Within PBEsol ΔSCF on r²SCAN geometries, a complex of tantalum incorporated on the zirconium sublattice and chlorine incorporated on the oxygen sublattice in monoclinic ZrO2 (charge -2, on the O site with 3 Zr at 2.05 to 2.16 Å, atom: Cl with 3 Zr at 2.44 to 3.31 Å, 1 Ta at 2.46 Å and 8 O at 2.66 to 3.13 Å, part of the defect) (remark: such values missed their lab check, which had only other elements) is found to have a Cl 2p core-level shift with respect to Cl_O in the +1 charge state of -0.82 eV.
A complex of chlorine incorporated on the carbon sublattice and beryllium incorporated on the silicon sublattice in 4H-SiC [P6_3mc] (4H polytype, charge +1, on the C site with 4 Si at 1.89 Å and the Si site with 4 C at 1.89 to 1.90 Å, atom: Cl with 1 Be at 2.25 Å and 3 Si at 2.25 to 2.30 Å, part of the defect) was studied in PBEsol ΔSCF on r²SCAN geometries (remark: such values missed their lab check, which had only other elements), where its Cl 2p core-level shift with respect to Cl_C in the +3 charge state equals -1.00 eV.
A complex of nitrogen incorporated on the oxygen sublattice and chlorine incorporated on the oxygen sublattice in cuprite (Cu2O) (charge 0, atom: Cl with 4 Cu at 2.14 to 2.80 Å, part of the defect) was studied in HSE06 ΔSCF on r²SCAN geometries (remark: such values missed their lab check, which had only other elements), where its Cl 2p core-level shift with respect to Cl_O in the +1 charge state equals -1.52 eV.